Simulation summary

Calculations on the gas-phase dissociative ionization e⁻ + VF3 → VF2 + F⁺ + 2 e⁻ with r²SCAN-D4//ωB97X-D3(BJ) (remark: not checked against measurements) yield a thermochemical threshold Eth(0 K) of 22.90 eV.
With PBE0-D3(BJ)//ωB97X-D3(BJ), we obtain for the gas-phase dissociative ionization e⁻ + ZnMe(Me-amd) → ZnMe + Me-amd⁺ (rearranged) + 2 e⁻ (Me-amd: N,N'-dimethylacetamidinato) (remark: not checked against measurements) a thermochemical threshold Eth(0 K) of 11.71 eV.
Calculations on the process ReI(g) + e⁻ → Re⁺(g) + I(g) + 2e⁻ with B2GP-PLYP-D3(BJ)//ωB97X-D3(BJ) (remark: not checked against measurements; includes a large, rough spin-orbit shift; a ground state's spin is unsure) yield a thermochemical threshold Eth(0 K) of 9.80 eV.
Calculations on e + CH2SH → H + H2CS+ + 2e (dissociative ionization, gas phase) (parent molecule: sulfanylmethyl radical) with r²SCAN-D4//ωB97X-D3(BJ) (remark: not checked against measurements) yield a thermochemical threshold Eth(0 K) of 11.23 eV.
Calculations on the gas-phase dissociative electron attachment e⁻ + Me2CO → CH3CO⁻ + CH3 (parent molecule: acetone) with B2GP-PLYP-D3(BJ)//ωB97X-D3(BJ) (remark: not checked against measurements) yield a thermochemical threshold Eth(0 K) of 3.17 eV.
With B2GP-PLYP-D3(BJ)//ωB97X-D3(BJ), we obtain for the gas-phase dissociative electron attachment e⁻ + MgMe2 → MgMe + CH3⁻ (remark: not checked against measurements) a thermochemical threshold Eth(0 K) of 2.69 eV.
Calculations on the gas-phase dissociative electron attachment e⁻ + MeSO3H → SO2(OH) + CH3⁻ (parent molecule: methanesulfonic acid) with ωB97M-V//ωB97X-D3(BJ) (remark: not checked against measurements) yield a thermochemical threshold Eth(0 K) of 3.26 eV.
With PBE0-D3(BJ)//ωB97X-D3(BJ), we obtain for the reaction Ru(PH3)(g) + e⁻ → Ru(g) + PH3⁺(g) + 2e⁻ (remark: not checked against measurements; a species has a lower, rearranged form; an atom's spin-orbit lowering may be too small) a thermochemical threshold Eth(0 K) of 10.80 eV.
Calculations on the dissociative (e,2e) reaction of gas-phase CrO2H2 leading to neutral Cr(O)H2 and the O⁺ ion with ωB97M-V//ωB97X-D3(BJ) (remark: not checked against measurements; unsure, as CCSD(T) disagrees; the double hybrid and the other functionals disagree) yield a thermochemical threshold Eth(0 K) of 18.22 eV.
Calculations on the gas-phase dissociative electron attachment e⁻ + GaMe2(SiCl3) → GaMe(SiCl3) + CH3⁻ with ωB97M-V//ωB97X-D3(BJ) (remark: not checked against measurements) yield a thermochemical threshold Eth(0 K) of 3.12 eV.
With B2GP-PLYP-D3(BJ)//ωB97X-D3(BJ), we obtain for the gas-phase dissociative ionization e⁻ + NH2Cl → NH2⁺ + Cl + 2 e⁻ (remark: not checked against measurements) a thermochemical threshold Eth(0 K) of 13.52 eV.
With PBE0-D3(BJ)//ωB97X-D3(BJ), we obtain for dissociative electron capture by gaseous SeBr4 to give SeBr3 + Br⁻ (remark: not checked against measurements) a thermochemical threshold Eth(0 K) of -2.00 eV.